Simulation summary

With r²SCAN + SOC, we obtain for free holes in zircon-type O₄ScV in I4₁/amd a thermopower S with 1e+18 carriers/cm³ at 300 K of 676 μV/K, a thermopower S with 1e+19 carriers/cm³ at 300 K of 478 μV/K, a thermopower S with 1e+20 carriers/cm³ at 300 K of 282 μV/K and a thermopower S with 1e+21 carriers/cm³ at 300 K of 111 μV/K.
With r²SCAN + SOC, we obtain for electrons in BaSiO3 in P212121 a thermopower S with 1e+18 carriers/cm³ at 300 K of -388 μV/K, a thermopower S with 1e+19 carriers/cm³ at 300 K of -199 μV/K and a thermopower S with 1e+20 carriers/cm³ at 300 K of -61 μV/K.
Calculations on holes in CdBe4Te5 in I-4m2 with HSE06 + SOC yield a thermopower S with 1e+18 carriers/cm³ at 300 K of 386 μV/K, a thermopower S with 1e+19 carriers/cm³ at 300 K of 212 μV/K, a thermopower S with 1e+20 carriers/cm³ at 300 K of 108 μV/K and a thermopower S with 1e+21 carriers/cm³ at 300 K of 31 μV/K.
Calculations on free holes in monoclinic Cl₃In in C2/m with r²SCAN + SOC yield a thermopower S with 1e+18 carriers/cm³ at 300 K of 717 μV/K, a thermopower S with 1e+19 carriers/cm³ at 300 K of 519 μV/K, a thermopower S with 1e+20 carriers/cm³ at 300 K of 327 μV/K and a thermopower S with 1e+21 carriers/cm³ at 300 K of 159 μV/K.
With HSE06 + SOC, we obtain for free holes in tetragonal Ge₃IrLa in I4mm a thermopower S with 1e+18 carriers/cm³ at 300 K of 1 μV/K, a thermopower S with 1e+19 carriers/cm³ at 300 K of 1 μV/K, a thermopower S with 1e+20 carriers/cm³ at 300 K of 1 μV/K and a thermopower S with 1e+21 carriers/cm³ at 300 K of 2 μV/K.
Calculations on conduction-band electrons in hexagonal BO₃PSr₃ in P6₃/mmc with HSE06 + SOC yield a thermopower S with 1e+18 carriers/cm³ at 300 K of -350 μV/K, a thermopower S with 1e+19 carriers/cm³ at 300 K of -167 μV/K, a thermopower S with 1e+20 carriers/cm³ at 300 K of -57 μV/K and a thermopower S with 1e+21 carriers/cm³ at 300 K of -59 μV/K.
Calculations on free holes in tetragonal AgBO₂ in I-42d with HSE06 + SOC yield a thermopower S with 1e+18 carriers/cm³ at 300 K of 706 μV/K, a thermopower S with 1e+19 carriers/cm³ at 300 K of 509 μV/K, a thermopower S with 1e+20 carriers/cm³ at 300 K of 316 μV/K and a thermopower S with 1e+21 carriers/cm³ at 300 K of 162 μV/K.
Calculations on free holes in orthorhombic Ga₂S₂Se in Imm2 with HSE06 + SOC yield a thermopower S with 1e+18 carriers/cm³ at 300 K of 546 μV/K, a thermopower S with 1e+19 carriers/cm³ at 300 K of 349 μV/K, a thermopower S with 1e+20 carriers/cm³ at 300 K of 168 μV/K and a thermopower S with 1e+21 carriers/cm³ at 300 K of 54 μV/K.
With r²SCAN + SOC, we obtain for electrons in MoO3 in Pc a thermopower S with 1e+18 carriers/cm³ at 300 K of -572 μV/K, a thermopower S with 1e+19 carriers/cm³ at 300 K of -374 μV/K, a thermopower S with 1e+20 carriers/cm³ at 300 K of -177 μV/K and a thermopower S with 1e+21 carriers/cm³ at 300 K of -28 μV/K.
Calculations on free holes in orthorhombic Ba₂InS₅Sb in Cmc2₁ with HSE06 + SOC yield a thermopower S with 1e+18 carriers/cm³ at 300 K of 545 μV/K, a thermopower S with 1e+19 carriers/cm³ at 300 K of 349 μV/K, a thermopower S with 1e+20 carriers/cm³ at 300 K of 169 μV/K and a thermopower S with 1e+21 carriers/cm³ at 300 K of 36 μV/K.
With HSE06 + SOC, we obtain for free holes in cubic Co₄CuGaS₈ in F-43m a thermopower S with 1e+18 carriers/cm³ at 300 K of 618 μV/K, a thermopower S with 1e+19 carriers/cm³ at 300 K of 421 μV/K, a thermopower S with 1e+20 carriers/cm³ at 300 K of 231 μV/K and a thermopower S with 1e+21 carriers/cm³ at 300 K of 89 μV/K.
With r²SCAN + SOC, we obtain for free holes in tetragonal AgBiMo₄O₁₄ in I4 (remark: The holes are so heavy that they may hop rather than move in bands, which the calculation assumes) a thermopower S with 1e+18 carriers/cm³ at 300 K of 756 μV/K, a thermopower S with 1e+19 carriers/cm³ at 300 K of 557 μV/K, a thermopower S with 1e+20 carriers/cm³ at 300 K of 357 μV/K and a thermopower S with 1e+21 carriers/cm³ at 300 K of 146 μV/K.
With HSE06 + SOC, we obtain for free holes in tetragonal GeS₄Zn₂ in I-42m a thermopower S with 1e+18 carriers/cm³ at 300 K of 629 μV/K, a thermopower S with 1e+19 carriers/cm³ at 300 K of 432 μV/K, a thermopower S with 1e+20 carriers/cm³ at 300 K of 250 μV/K and a thermopower S with 1e+21 carriers/cm³ at 300 K of 110 μV/K.
With HSE06 + SOC, we obtain for conduction-band electrons in hexagonal CaGeZn in P6₃/mmc a thermopower S with 1e+18 carriers/cm³ at 300 K of -33 μV/K, a thermopower S with 1e+19 carriers/cm³ at 300 K of -39 μV/K, a thermopower S with 1e+20 carriers/cm³ at 300 K of -74 μV/K and a thermopower S with 1e+21 carriers/cm³ at 300 K of -73 μV/K.
With r²SCAN + SOC, we obtain for conduction-band electrons in cubic I₆PtRb₂ in Fm-3m (remark: The undoped crystal's own electrons and holes change the coefficient by 10 μV/K or more up to 10¹⁹ per cm³ at 600 K and up to 10¹⁹ at 900 K, and the second set's often at heavier doping and lower temperature too. Those values hang on the gap, and on giving electrons and holes the same relaxation time. r2SCAN usually makes a gap too narrow. HSE06 gives these bands a gap of 0.91 eV) a thermopower S with 1e+18 carriers/cm³ at 300 K of -455 μV/K, a thermopower S with 1e+19 carriers/cm³ at 300 K of -261 μV/K, a thermopower S with 1e+20 carriers/cm³ at 300 K of -99 μV/K and a thermopower S with 1e+21 carriers/cm³ at 300 K of -23 μV/K.
With r²SCAN + SOC, we obtain for free holes in monoclinic AsCd₂Ge₂P₃ in C2 (remark: The undoped crystal's own electrons and holes change the coefficient by 10 μV/K or more up to 10¹⁸ per cm³ at 900 K, and the second set's often at heavier doping and lower temperature too. Those values hang on the gap, and on giving electrons and holes the same relaxation time. r2SCAN usually makes a gap too narrow. HSE06 gives these bands a gap of 1.34 eV) a thermopower S with 1e+18 carriers/cm³ at 300 K of 366 μV/K, a thermopower S with 1e+19 carriers/cm³ at 300 K of 200 μV/K, a thermopower S with 1e+20 carriers/cm³ at 300 K of 107 μV/K and a thermopower S with 1e+21 carriers/cm³ at 300 K of 49 μV/K.